Simulation summary

At the r2SCAN + T-matrix and Boltzmann transport level, B on the Al site in wurtzite AlN (space group P6$_{3}$mc, hexagonal) (isotropic average, with 1e20 neutral defects per cm³) (remark: this method missed its lab check) shows a κ$_{ph}$ at T = 200 K of 477 W/m-K, a κ$_{ph}$ at T = 400 K of 180 W/m-K and a κ$_{ph}$ at T = 600 K of 114 W/m-K.
According to r2SCAN + T-matrix and Boltzmann transport, Ir on the C site in 4H-SiC (4H structure, k site of the C sublattice, defect charge +1, 1e20 defects per cm³, phonon-carrier scattering excluded, isotropic average) (remark: this method missed its lab check on dopants that give free carriers; the defect's scattering is probably a little low) has a κ$_{ph}$ at T = 200 K of 171 W/m-K, a κ$_{ph}$ at T = 400 K of 111 W/m-K and a κ$_{ph}$ at T = 600 K of 83.0 W/m-K.
At the PBEsol (partly with r2SCAN force constants) + T-matrix and Boltzmann transport level, In on B's site in BN (space group F-43m) (neutral, 1e20 defects/cm³) (remark: the same calculation in r2SCAN missed its lab check; from a small supercell, whose images affect the defect strongly) shows a κ$_{ph}$ at T = 200 K of 383 W/m-K, a κ$_{ph}$ at T = 400 K of 292 W/m-K and a κ$_{ph}$ at T = 600 K of 254 W/m-K.
At the PBEsol (partly with r2SCAN force constants) + T-matrix and Boltzmann transport level, a Zn interstitial defect in alpha-Ge (neutral defects at 1e20 cm⁻³) (remark: the same calculation in r2SCAN missed its lab check; from a small supercell, whose images affect the defect strongly; the host's gap nearly or wholly closes in this functional; sensitive to a small gap between the defect's levels) shows a κ$_{ph}$ at T = 200 K of 44.8 W/m-K, a κ$_{ph}$ at T = 400 K of 24.5 W/m-K and a κ$_{ph}$ at T = 600 K of 16.7 W/m-K.
At the PBEsol (partly with r2SCAN force constants) + T-matrix and Boltzmann transport level, a substitutional Mg atom in diamond (C) (N$_{defect}$ = 1e20 cm^-3, charge state -2, free-carrier scattering omitted) (remark: the same calculation in r2SCAN missed its lab check on dopants that give free carriers; from a small supercell, whose images affect the defect strongly) shows a κ$_{ph}$ at T = 200 K of 1310 W/m-K, a κ$_{ph}$ at T = 400 K of 520 W/m-K and a κ$_{ph}$ at T = 600 K of 421 W/m-K.
According to PBEsol (partly with r2SCAN force constants) + T-matrix and Boltzmann transport, As on the O site in alpha-Al$_{2}$O$_{3}$ (charge state +5, off-site As (interstitial–vacancy-like), free-carrier scattering neglected, defect concentration 1×10²⁰ cm⁻³, directionally averaged) (remark: the same calculation in r2SCAN missed its lab check on dopants that give free carriers; the defect's scattering is probably a little low; rough, as an atom is too loosely held to be harmonic) has a κ$_{ph}$ at T = 200 K of 25.7 W/m-K, a κ$_{ph}$ at T = 400 K of 15.4 W/m-K and a κ$_{ph}$ at T = 600 K of 11.5 W/m-K.
At the r2SCAN + T-matrix and Boltzmann transport level, Mn on the Ga site in wurtzite GaN (neutral charge state, spin moment 4 μ$_{B}$, defect density 1×10²⁰ cm⁻³, orientationally averaged) (remark: this method missed its lab check; leaves out scattering by the defect's spin or reorientation) shows a κ$_{ph}$ at T = 200 K of 173 W/m-K, a κ$_{ph}$ at T = 400 K of 102 W/m-K and a κ$_{ph}$ at T = 600 K of 73.2 W/m-K.
At the PBEsol (partly with r2SCAN force constants) + T-matrix and Boltzmann transport level, F on the As site in zinc-blende InAs (zero net charge, vacancy-interstitial-type complex with fluorine off-center, concentration 1x10^20 cm^-3) (remark: the same calculation in r2SCAN missed its lab check; the host's gap nearly or wholly closes in this functional; rough, as an atom is too loosely held to be harmonic) shows a κ$_{ph}$ at T = 200 K of 10.0 W/m-K, a κ$_{ph}$ at T = 400 K of 6.13 W/m-K and a κ$_{ph}$ at T = 600 K of 4.44 W/m-K.
At the HSE06 (partly with r2SCAN force constants) + T-matrix and Boltzmann transport level, a substitutional Zn atom in c-Si (neutral charge state, spin moment 2 μ$_{B}$, defect density 1×10²⁰ cm⁻³) (remark: the same calculation in r2SCAN missed its lab check; leaves out scattering by the defect's spin or reorientation; rough, as its electronic state depends on the k-points) shows a κ$_{ph}$ at T = 200 K of 102 W/m-K, a κ$_{ph}$ at T = 400 K of 56.4 W/m-K and a κ$_{ph}$ at T = 600 K of 40.7 W/m-K.
At the r2SCAN + T-matrix and Boltzmann transport level, O on the As site in zinc-blende GaAs (space group F-43m, cubic) (1×10²⁰ cm⁻³ defects in the -1 charge state, O displaced from the lattice site on relaxation, without phonon–carrier scattering) (remark: this method missed its lab check on dopants that give free carriers; the defect's scattering is probably a little low; rough, as a distortion around the defect is nearly unstable) shows a κ$_{ph}$ at T = 200 K of 17.8 W/m-K, a κ$_{ph}$ at T = 400 K of 12.1 W/m-K and a κ$_{ph}$ at T = 600 K of 9.30 W/m-K.
According to PBEsol (partly with r2SCAN force constants) + T-matrix and Boltzmann transport, As on the B site in zinc-blende BP (N$_{defect}$ = 1e20 cm^-3, charge state +2, free-carrier scattering omitted) (remark: the same calculation in r2SCAN missed its lab check on dopants that give free carriers; from a small supercell, whose images affect the defect strongly) has a κ$_{ph}$ at T = 200 K of 268 W/m-K, a κ$_{ph}$ at T = 400 K of 129 W/m-K and a κ$_{ph}$ at T = 600 K of 90.8 W/m-K.
According to PBEsol (partly with r2SCAN force constants) + T-matrix and Boltzmann transport, C on N's site in beta-Si3N4 (space group P63/m) (2c (on the threefold axis) N site, charge -1, no free-carrier scattering, 1e20 defects/cm³, averaged over directions) (remark: the same calculation in r2SCAN missed its lab check on dopants that give free carriers; the defect's scattering is probably a little low; the change in the bonds probably reaches beyond the atoms calculated; this method makes the pure crystal's conductivity far too high) has a κ$_{ph}$ at T = 200 K of 238 W/m-K, a κ$_{ph}$ at T = 400 K of 99.3 W/m-K and a κ$_{ph}$ at T = 600 K of 61.4 W/m-K.